Calculated properties

silanol-terminated alpha-quartz SiO2(0001) (9.7 OH nm⁻², all geminal), ordered monolayer of the silanetriol C6H7F9O3Si (O-H* + R-Si(OH)3 → O-Si(OH)2R* + H2O, R = 1H,1H,2H,2H-perfluorohexyl) by rev-vdW-DF2 (remark: this kind of calculation missed its lab check; the silanes aren't cross-linked) → more stable of the coverages 2.44 and 3.25 by energy per molecule 2.44 molecules/nm²
unmodified ruthenium (0001), ordered monolayer of the phosphonic acid C8H19O3P (R-PO(OH)2 → RPO3H* + ½ H2, R = octyl) by r²SCAN+rVV10 on rev-vdW-DF2 geometries (remark: this kind of calculation missed its lab check) → most favourable monolayer density in terms of energy per molecule (of 3.17, 3.97 and 4.54) 4.54 molecules/nm²
unmodified copper (111), ordered monolayer of the thiol C10H5F17S (R-SH → RS* + ½ H2, R = 1H,1H,2H,2H-perfluorodecyl) by optB88-vdW on rev-vdW-DF2 geometries (remark: this kind of calculation missed its lab check; without the metal adatoms that real thiolates bind) → most favourable monolayer density in terms of energy per molecule (of 2.6, 3.04 and 3.64) 3.04 molecules/nm²
bare (001) surface of the monoclinic polymorph of WO3, ordered monolayer of the alcohol C18H38O (R-OH → RO* + H*, R = octadecyl, H* on a surface anion) by optB88-vdW on rev-vdW-DF2 geometries (remark: this kind of calculation missed its lab check; at one density or more, protons moved, so the layer isn't quite the equation's product) → more stable of the coverages 1.84 and 3.69 by energy per molecule 3.69 molecules/nm²
adsorbate-free α-Al2O3(0001), ordered monolayer of the alcohol C4H10O (R-OH → RO* + H*, R = butyl, H* on a surface anion) by r²SCAN+rVV10 on rev-vdW-DF2 geometries (remark: this kind of calculation missed its lab check; at one density or more, protons moved, so the layer isn't quite the equation's product; at one density or more, a surface atom has sunk, which raises the work function, and another form may be as low) → most favourable monolayer density in terms of energy per molecule (of 2.56, 3.41 and 5.11) 2.56 molecules/nm²
adsorbate-free Cu2O(111), ordered monolayer of the phosphonic acid C11H26NO3P (R-PO(OH)2 → RPO3H* + H*, R = 11-aminoundecyl, H* on a surface anion) by rev-vdW-DF2 (remark: this kind of calculation missed its lab check; a non-stoichiometric surface may be more stable; at one density or more, not every molecule is bonded to the surface; at one density or more, protons moved, so the layer isn't quite the equation's product; at one density or more, includes a rearrangement of the surface) → more stable of the coverages 3.23 and 4.84 by energy per molecule 3.23 molecules/nm²
unmodified gold (111), ordered monolayer of the phosphonic acid C4H11O3P (R-PO(OH)2 → RPO3H* + ½ H2, R = butyl) by rev-vdW-DF2 (remark: this kind of calculation missed its lab check; without the herringbone reconstruction) → most favourable monolayer density in terms of energy per molecule (of 3.43, 3.92 and 4.58) 4.58 molecules/nm²
unmodified tungsten (110), ordered monolayer of the phosphonic acid C10H6F17O3P (R-PO(OH)2 → RPO3* + H2, R = 1H,1H,2H,2H-perfluorodecyl) by optB88-vdW on rev-vdW-DF2 geometries (remark: this kind of calculation missed its lab check) → most favourable monolayer density in terms of energy per molecule (of 2.36, 2.83 and 3.54) 3.54 molecules/nm²
bare rutile TiO2(110), ordered monolayer of the thiol C8H18S (R-SH → RS* + H*, R = octyl, H* on a surface anion) by r²SCAN+rVV10 on rev-vdW-DF2 geometries (remark: this kind of calculation missed its lab check; sensitive to the slab's thickness; at one density or more, not every molecule is bonded to the surface; at one density or more, protons moved, so the layer isn't quite the equation's product) → most favourable monolayer density in terms of energy per molecule (of 2.61, 3.49 and 5.23) 2.61 molecules/nm²
bare monoclinic ZrO2(-111), ordered monolayer of the phosphonic acid C11H25O3P (R-PO(OH)2 → RPO3H* + H*, R = undecyl, H* on a surface anion) by BEEF-vdW on rev-vdW-DF2 geometries (remark: this kind of calculation missed its lab check; at one density or more, a proton has passed between the heads, so the equation gives their average form; at one density or more, protons moved, so the layer isn't quite the equation's product) → more stable of the coverages 2.25 and 4.51 by energy per molecule 2.25 molecules/nm²
adsorbate-free AlN(10-10), ordered monolayer of the thiol C12H26S (R-SH → RS* + H*, R = dodecyl, H* on a surface anion) by optB88-vdW on rev-vdW-DF2 geometries (remark: this kind of calculation missed its lab check) → most favourable monolayer density in terms of energy per molecule (of 2.59, 3.24 and 4.32) 3.24 molecules/nm²
bare (-111) surface of the monoclinic polymorph of HfO2, ordered monolayer of the carboxylic acid C19H38O2 (R-COOH → RCOO* + H*, R = octadecyl, H* on a surface anion) by r²SCAN+rVV10 on rev-vdW-DF2 geometries (remark: this kind of calculation missed its lab check) → more stable of the coverages 2.29 and 4.58 by energy per molecule 2.29 molecules/nm²